DFT results

PET-OMat-S (machine-learned potential) run on Hf2W (C2/m) finished: volume = 20.0 A^3/atom
PET-MAD-S 1.6 (machine-learned potential) run on K2NaH2F (Cm), -1.2% biaxial strain in the (001) plane finished: volume = 18.0 A^3/atom
PBEsol run on AlCoPtTa (P4mm) finished: volume = 13.7 A^3/atom
r²SCAN run on H4KMgRb (I4mm), P = 15 GPa finished: volume = 11.8 A^3/atom
PBEsol run on GaMg3Sr2 (R-3m) finished: volume = 27.8 A^3/atom
AM05 run on SrRu3Ga2 (P6/mmm) finished: volume = 17.3 A^3/atom
r²SCAN run on BaK2Mo2O8 (R-3m) finished: volume = 17.1 A^3/atom
PBEsol run on CaNiF6 (R-3) finished: volume = 13.0 A^3/atom
HISS+SOC run on Ba2NaSr (F-43m) finished: volume = 59.8 A^3/atom
LDA run on stannite Cu2ZnSiTe4 (I-42m) finished: volume = 25.9 A^3/atom
r²SCAN run on HgScAu2Si2 (Amm2) finished: volume = 18.5 A^3/atom
HISS run on GaN6Sc3Y2 (P3m1) finished: volume = 14.2 A^3/atom
CHGNet 0.3.0 (machine-learned potential) run on AsLa2P4Sc3 (Imm2), (010) biaxial strain, ε = +2.4% finished: volume = 23.7 A^3/atom
mBEEF run on CNNbV (I41md) finished: volume = 9.9 A^3/atom
r2SCAN+rVV10 run on CCrN2Nb2 (Immm) finished: volume = 10.3 A^3/atom
PBEsol run on Al3Nb2Ni (R-3m) finished: volume = 14.6 A^3/atom